Computed values

RbAgHfTe$_3$ in No. 11; r²SCAN+rVV10; shear modulus: 14 GPa; Young's modulus E: 36 GPa
Co$_2$Te$_3$O$_8$ in No. 15; r²SCAN+U; shear modulus: 29 GPa; Young's modulus E: 74 GPa